am-InGaZnO4, O atom (neighbours Ga at 1.88 Å (which has 4 O), Zn at 1.98 Å (4 O), Zn at 2.05 Å (3 O), In at 2.42 Å (5 O); 2.87 Å from the defect) at an O vacancy (charge +1; the missing O was bonded to 1 In and 3 Zn; nearest metals Zn at 1.9 Å, Zn at 2.1 Å, In at 2.1 Å, Zn at 2.5 Å and Ga at 3.3 Å) by r²SCAN (remark: a learned potential made the glass; it may ionize in a larger cell; this form is never the stable one in HSE06) => atomic s spin population ρs in the PAW sphere 0.015 electrons, atomic p spin population (PAW sphere) 0.041 electrons
non-crystalline In–Ga–Zn oxide with [In]:[Ga]:[Zn] = 1:1:2, O atom (neighbours Zn at 1.88 Å (which has 3 O), Zn at 1.95 Å (4 O), In at 2.17 Å (6 O); H at 2.28 Å; 2.28 Å from the defect) with the most spin in its sphere at interstitial H (charge 0; as H on metal; nearest metals Zn at 1.7 Å, Zn at 2.0 Å, Ga at 2.6 Å, Ga at 3.3 Å and In at 3.3 Å) by r²SCAN (remark: a learned potential made the glass; the structure isn't a minimum in HSE06; this form is never the stable one in HSE06) => atomic s spin population ρs in the PAW sphere 0.005 electrons, atomic p spin population (PAW sphere) 0.261 electrons
amorphous In-Ga-Zn oxide (In:Ga:Zn = 1:1:4), Zn atom (neighbours O at 1.94, 1.94 and 1.95 Å; H at 1.72 Å; nearest metal Zn at 3.00 Å; 1.72 Å from the defect) at interstitial H (charge 0; as H on metal; nearest metals Zn at 1.7 Å, Zn at 1.8 Å, Ga at 3.1 Å, Ga at 3.2 Å and Zn at 3.7 Å) by HSE06 on r2SCAN geometries (remark: a learned potential made the glass; the structure isn't a minimum in HSE06; this form is never the stable one in HSE06) => atomic s spin population ρs in the PAW sphere 0.004 electrons, atomic p spin population (PAW sphere) 0.031 electrons, d-projected spin population within the atomic PAW sphere 0.040 electrons
am-Ga2O3, O atom (neighbours Ga at 1.86 Å (which has 4 O), Ga at 1.93 Å (3 O), Ga at 1.96 Å (6 O); 3.17 Å from the defect) at interstitial H (charge 0; as a hydroxyl; nearest metals Ga at 2.4 Å, Ga at 2.6 Å, Ga at 2.6 Å, Ga at 3.2 Å and Ga at 3.2 Å) by r²SCAN (remark: a learned potential made the glass; this form is never the stable one in HSE06) => atomic s spin population ρs in the PAW sphere 0.013 electrons, atomic p spin population (PAW sphere) 0.053 electrons
non-crystalline In–Ga–Zn oxide with [In]:[Ga]:[Zn] = 5:1:6, In atom (neighbours O at 2.04, 2.05, 2.16, 2.33, 2.40 and 2.56 Å; nearest metal Ga at 2.96 Å; 2.49 Å from the defect) at interstitial H (charge 0; as H on metal; nearest metals Zn at 1.7 Å, In at 2.3 Å, In at 2.5 Å, In at 3.1 Å and Zn at 3.2 Å) by HSE06 on r2SCAN geometries (remark: a learned potential made the glass; the structure isn't a minimum in HSE06; this form is never the stable one in HSE06) => atomic s spin population ρs in the PAW sphere -0.003 electrons, atomic p spin population (PAW sphere) -0.003 electrons, d-projected spin population within the atomic PAW sphere 0.001 electrons
amorphous oxide of In and Zn in the atomic ratio 1:3, In atom (neighbours O at 2.04, 2.07, 2.08 and 2.10 Å; nearest metal Zn at 3.10 Å; 2.45 Å from the defect) at an O vacancy (charge +1; the missing O was bonded to 2 In and 2 Zn; nearest metals Zn at 1.8 Å, Zn at 2.3 Å, In at 2.4 Å, In at 2.6 Å and Zn at 2.8 Å) by r²SCAN (remark: a learned potential made the glass; it may ionize in a larger cell; this form is never the stable one in HSE06) => atomic s spin population ρs in the PAW sphere 0.006 electrons, atomic p spin population (PAW sphere) 0.001 electrons, d-projected spin population within the atomic PAW sphere 0.002 electrons
non-crystalline In–Ga–Zn oxide with [In]:[Ga]:[Zn] = 3:1:1, O atom (neighbours Zn at 2.03 Å (which has 4 O), Ga at 2.14 Å (4 O), In at 2.20 Å (4 O), In at 2.26 Å (6 O); 2.7 Å from the defect) at an O vacancy (charge +1; the missing O was bonded to 2 In and 1 Ga; nearest metals Ga at 1.8 Å, In at 2.0 Å, In at 2.9 Å, In at 3.3 Å and Zn at 3.3 Å) by LAK on r2SCAN geometries (remark: a learned potential made the glass; this form is never the stable one in HSE06) => atomic s spin population ρs in the PAW sphere 0.018 electrons, atomic p spin population (PAW sphere) 0.109 electrons
amorphous In-Ga-Zn oxide (In:Ga:Zn = 2:1:2), O atom (neighbours In at 2.07 Å (which has 5 O), In at 2.07 Å (4 O), In at 2.09 Å (6 O); 3.92 Å from the defect) at an O vacancy holding one H (charge 0; as H on metal; the missing O was bonded to 1 In, 1 Ga and 1 Zn; nearest metals Ga at 1.8 Å, Zn at 1.9 Å, In at 2.7 Å, Zn at 3.0 Å and Zn at 3.3 Å) by LAK on r2SCAN geometries (remark: a learned potential made the glass; it may ionize in a larger cell; this form is never the stable one in HSE06) => atomic s spin population ρs in the PAW sphere 0.006 electrons, atomic p spin population (PAW sphere) 0.050 electrons
non-crystalline In–Ga–Zn oxide with [In]:[Ga]:[Zn] = 4:1:1, O atom (neighbours In at 2.12 Å (which has 5 O), In at 2.17 Å (6 O), In at 2.23 Å (5 O), In at 2.24 Å (6 O); 2.74 Å from the defect) at an O vacancy (charge +1; the missing O was bonded to 4 In; nearest metals In at 2.2 Å, In at 2.2 Å, In at 2.3 Å, In at 2.7 Å and In at 3.8 Å) by LAK on r2SCAN geometries (remark: a learned potential made the glass; it may ionize in a larger cell; this form is never the stable one in HSE06) => atomic s spin population ρs in the PAW sphere 0.009 electrons, atomic p spin population (PAW sphere) 0.054 electrons
non-crystalline In–Ga–Zn oxide with [In]:[Ga]:[Zn] = 1:3:2, Zn atom (neighbours O at 1.97, 1.98, 2.07 and 2.07 Å; nearest metal Zn at 3.04 Å; 2.32 Å from the defect) at an O vacancy (charge +1; the missing O was bonded to 1 In, 1 Ga and 2 Zn; nearest metals Ga at 1.6 Å, Zn at 1.9 Å, Zn at 2.3 Å, In at 2.7 Å and Ga at 3.5 Å) by HSE06 on r2SCAN geometries (remark: a learned potential made the glass; this form is never the stable one in HSE06) => atomic s spin population ρs in the PAW sphere -0.001 electrons, atomic p spin population (PAW sphere) -0.001 electrons, d-projected spin population within the atomic PAW sphere 0.002 electrons
non-crystalline In–Ga–Zn oxide with [In]:[Ga]:[Zn] = 1:4:1, In atom (neighbours O at 2.06, 2.14, 2.24, 2.24 and 2.63 Å; nearest metal Ga at 3.01 Å; 1.98 Å from the defect) with the most spin in its sphere at an O vacancy (charge +1; the missing O was bonded to 1 In, 1 Ga and 1 Zn; nearest metals Ga at 1.7 Å, In at 2.0 Å, Zn at 2.5 Å, Ga at 3.2 Å and Ga at 3.5 Å) by LAK on r2SCAN geometries (remark: a learned potential made the glass; this form is never the stable one in HSE06) => atomic s spin population ρs in the PAW sphere 0.066 electrons, atomic p spin population (PAW sphere) 0.069 electrons, d-projected spin population within the atomic PAW sphere 0.010 electrons
amorphous oxide of Ga and Zn in the atomic ratio 1:2, Zn atom (neighbours O at 1.95, 2.10 and 2.16 Å; nearest metal Ga at 2.85 Å; 3.02 Å from the defect) with the most spin in its sphere at an O vacancy holding one H (charge 0; as H on metal; the missing O was bonded to 1 Ga and 3 Zn; nearest metals Ga at 1.8 Å, Zn at 2.1 Å, Zn at 2.2 Å, Zn at 3.0 Å and Ga at 3.3 Å) by r²SCAN (remark: a learned potential made the glass; this form is never the stable one in HSE06) => atomic s spin population ρs in the PAW sphere 0.148 electrons, atomic p spin population (PAW sphere) 0.073 electrons, d-projected spin population within the atomic PAW sphere -0.011 electrons
amorphous In-Ga oxide (In:Ga = 2:1), In atom (neighbours O at 2.02, 2.03, 2.11, 2.36 and 2.51 Å; nearest metal Ga at 3.18 Å; 2.6 Å from the defect) at an O vacancy (charge +1; the missing O was bonded to 1 In and 2 Ga; nearest metals Ga at 2.1 Å, Ga at 2.5 Å, In at 2.6 Å, In at 3.3 Å and Ga at 3.3 Å) by r²SCAN (remark: a learned potential made the glass; it may ionize in a larger cell; this form is never the stable one in HSE06) => atomic s spin population ρs in the PAW sphere 0.006 electrons, atomic p spin population (PAW sphere) 0.001 electrons, d-projected spin population within the atomic PAW sphere 0.000 electrons
amorphous In-Ga-Zn oxide (In:Ga:Zn = 1:3:6), Zn atom (neighbours O at 1.88, 1.92 and 2.03 Å; H at 1.72 Å; nearest metal Zn at 2.69 Å; 1.72 Å from the defect) at an O vacancy holding two H (charge +1; as two H on metals; the missing O was bonded to 4 Zn; nearest metals Zn at 1.8 Å, Zn at 2.1 Å, Zn at 2.5 Å, Zn at 2.8 Å and Ga at 3.4 Å) by HSE06 on r2SCAN geometries (remark: a learned potential made the glass; the structure isn't a minimum in HSE06; this form is never the stable one in HSE06) => atomic s spin population ρs in the PAW sphere -0.006 electrons, atomic p spin population (PAW sphere) 0.006 electrons, d-projected spin population within the atomic PAW sphere 0.029 electrons
non-crystalline In–Ga–Zn oxide with [In]:[Ga]:[Zn] = 2:1:1, O atom (neighbours Zn at 1.96 Å (which has 5 O), Zn at 1.96 Å (4 O), In at 2.18 Å (6 O), In at 2.33 Å (5 O); 2.32 Å from the defect) at interstitial H (charge 0; as H on metal; nearest metals Zn at 1.7 Å, In at 2.1 Å, Zn at 2.6 Å, In at 2.8 Å and In at 3.0 Å) by r²SCAN (remark: a learned potential made the glass; the structure isn't a minimum in HSE06; this form is never the stable one in HSE06) => atomic s spin population ρs in the PAW sphere 0.004 electrons, atomic p spin population (PAW sphere) 0.133 electrons
amorphous oxide of Ga and Zn in the atomic ratio 5:1, Ga atom (neighbours O at 1.85, 1.92, 1.94, 2.01 and 2.02 Å; nearest metal Ga at 3.01 Å; 4.06 Å from the defect) at an O vacancy (charge +1; the missing O was bonded to 3 Ga; nearest metals Ga at 1.5 Å, Ga at 1.9 Å, Ga at 2.2 Å, Ga at 3.2 Å and Ga at 3.6 Å) by HSE06 on r2SCAN geometries (remark: a learned potential made the glass; this form is never the stable one in HSE06) => atomic s spin population ρs in the PAW sphere 0.001 electrons, atomic p spin population (PAW sphere) 0.003 electrons, d-projected spin population within the atomic PAW sphere 0.001 electrons
amorphous oxide of Ga and Zn in the atomic ratio 1:1, O atom (neighbours Ga at 1.84 Å (which has 4 O), Zn at 1.86 Å (3 O), Zn at 1.87 Å (4 O); 2.8 Å from the defect) at interstitial H (charge 0; as H on metal; nearest metals Zn at 1.8 Å, Zn at 1.9 Å, Zn at 3.0 Å, Ga at 3.2 Å and Zn at 3.3 Å) by HSE06 on r2SCAN geometries (remark: a learned potential made the glass; the structure isn't a minimum in HSE06; this form is never the stable one in HSE06) => atomic s spin population ρs in the PAW sphere 0.002 electrons, atomic p spin population (PAW sphere) 0.077 electrons
amorphous oxide of In and Ga in the atomic ratio 1:2, Ga atom (neighbours O at 1.81, 1.81 and 1.83 Å; nearest metal Ga at 2.76 Å; 2.3 Å from the defect) at an O vacancy (charge +1; the missing O was bonded to 4 Ga; nearest metals Ga at 1.9 Å, Ga at 2.3 Å, Ga at 2.3 Å, Ga at 2.4 Å and Ga at 3.2 Å) by r²SCAN (remark: a learned potential made the glass; this form is never the stable one in HSE06) => atomic s spin population ρs in the PAW sphere 0.006 electrons, atomic p spin population (PAW sphere) 0.035 electrons, d-projected spin population within the atomic PAW sphere 0.023 electrons
amorphous oxide of Ga and Zn in the atomic ratio 2:1, H atom (neighbours Zn at 1.71 Å (which has 3 O), Ga at 1.76 Å (4 O); nearest O at 2.45 and 2.56 Å) at an O vacancy holding one H (charge 0; as H on metal; the missing O was bonded to 2 Ga and 2 Zn; nearest metals Zn at 1.7 Å, Ga at 2.1 Å, Zn at 2.4 Å, Ga at 2.5 Å and Ga at 3.5 Å) by HSE06 on r2SCAN geometries (remark: a learned potential made the glass; this form is never the stable one in HSE06) => atomic s spin population ρs in the PAW sphere 0.001 electrons
amorphous oxide of Ga and Zn in the atomic ratio 1:5, Zn atom (neighbours O at 1.97, 1.98, 1.98 and 2.00 Å; nearest metal Zn at 2.79 Å; 3.03 Å from the defect) at interstitial H (charge 0; as H on metal; nearest metals Zn at 1.7 Å, Zn at 1.7 Å, Ga at 2.9 Å, Zn at 3.0 Å and Zn at 3.1 Å) by r²SCAN (remark: a learned potential made the glass; the structure isn't a minimum in HSE06; this form is never the stable one in HSE06) => atomic s spin population ρs in the PAW sphere -0.002 electrons, atomic p spin population (PAW sphere) -0.001 electrons, d-projected spin population within the atomic PAW sphere 0.007 electrons
non-crystalline In–Ga–Zn oxide with [In]:[Ga]:[Zn] = 2:3:1, O atom (neighbours Ga at 1.88 Å (which has 4 O), Zn at 1.95 Å (4 O), Zn at 2.07 Å (4 O), Zn at 2.26 Å (5 O); H at 2.26 Å; 2.26 Å from the defect) at interstitial H (charge 0; as H on metal; nearest metals Zn at 1.8 Å, Ga at 2.6 Å, Ga at 2.7 Å, Ga at 2.9 Å and Zn at 3.1 Å) by LAK on r2SCAN geometries (remark: a learned potential made the glass; this form is never the stable one in HSE06) => atomic s spin population ρs in the PAW sphere 0.007 electrons, atomic p spin population (PAW sphere) 0.134 electrons
non-crystalline In–Ga–Zn oxide with [In]:[Ga]:[Zn] = 2:1:3, In atom (neighbours O at 2.15, 2.17, 2.20 and 2.23 Å; nearest metal Zn at 3.13 Å; 2.0 Å from the defect) with the most spin in its sphere at an O vacancy holding one H (charge 0; as H on metal; the missing O was bonded to 2 In and 2 Zn; nearest metals Zn at 1.9 Å, In at 2.0 Å, Zn at 2.0 Å, In at 2.5 Å and In at 3.5 Å) by HSE06 on r2SCAN geometries (remark: a learned potential made the glass; it may ionize in a larger cell; this form is never the stable one in HSE06) => atomic s spin population ρs in the PAW sphere 0.190 electrons, atomic p spin population (PAW sphere) 0.062 electrons, d-projected spin population within the atomic PAW sphere 0.006 electrons
amorphous oxide of In and Ga in the atomic ratio 1:5, Ga atom (neighbours O at 1.90, 1.92, 1.97, 1.99 and 2.03 Å; nearest metal Ga at 2.85 Å; 4.62 Å from the defect) at interstitial H (charge 0; as unbonded H; nearest metals Ga at 2.2 Å, Ga at 2.9 Å, Ga at 3.0 Å, Ga at 3.1 Å and Ga at 3.1 Å) by HSE06 on r2SCAN geometries (remark: a learned potential made the glass; this form is never the stable one in HSE06) => atomic s spin population ρs in the PAW sphere 0.001 electrons, atomic p spin population (PAW sphere) 0.001 electrons, d-projected spin population within the atomic PAW sphere 0.000 electrons
amorphous oxide of In and Zn in the atomic ratio 2:1, O atom (neighbours Zn at 2.02 Å (which has 4 O), Zn at 2.03 Å (4 O), In at 2.11 Å (3 O), In at 2.38 Å (6 O); 1.67 Å from the defect) at an O vacancy (charge +1; the missing O was bonded to 1 In and 3 Zn; nearest metals Zn at 1.9 Å, Zn at 2.4 Å, In at 2.4 Å, Zn at 2.5 Å and In at 3.3 Å) by r²SCAN (remark: a learned potential made the glass; this form is never the stable one in HSE06) => atomic s spin population ρs in the PAW sphere 0.007 electrons, atomic p spin population (PAW sphere) 0.088 electrons